First-principles data

PBEsol on r2SCAN+rVV10 geometries run on a free-standing (110) film of 8 cation layers cut from monoclinic (P21/c) HfO2, with 1 × (O replaced by NH) on each face per 38 Å² cell (remark: not checked against measurements; sensitive to the arrangement of H) finished: magnitude of the vacuum potential step across the slab = 0.00 eV
r2SCAN+rVV10 run on unsupported 8-cation-layer ZrO2 (011) slab cleaved from the monoclinic P21/c phase, NH substituted for O on both faces, 3 per face per 38 Å² cell (remark: not checked against measurements; sensitive to the arrangement of H) finished: magnitude of the vacuum potential step across the slab = 0.00 eV, IE shift vs. bare film (from bulk Ev, avg. of both faces) = -0.63 eV
r2SCAN on r2SCAN+rVV10 geometries run on slab model of the tetragonal Hf0.5Zr0.5O2 (101) surface (P42/nmc, free-standing, 5 cation layers), 2 H2O adsorbed on each side of the slab per 45 Å² cell, Hf and Zr on alternating planes, indexed to a 3.6 × 3.6 × 5.2 Å bulk cell (remark: not checked against measurements; it may have no barrier to the lower form; sensitive to the arrangement of H; only metastable) finished: magnitude of the vacuum potential step across the slab = 0.42 eV